r2SCAN molecular dynamics gives one impact of a neutral 14.3 eV Xe atom on clean Pt(111) surface (45° off-normal incidence, aimed along a line 1.53 Å from one top-layer Pt atom and 1.54 Å from another, substrate temperature 0 K, depths relative to the highest substrate atom, negative above it) (remark: one trajectory, not a mean) a projectile's kinetic energy 86.7 fs into the simulation of 8.76 eV, a projectile's kinetic energy 90.3 fs into the simulation of 8.28 eV, a projectile's kinetic energy 128.8 fs into the simulation of 7.59 eV, a projectile's kinetic energy 184.9 fs into the simulation of 8.58 eV, a projectile's kinetic energy 239.8 fs into the simulation of 8.57 eV and a projectile's kinetic energy 276.5 fs into the simulation of 8.52 eV.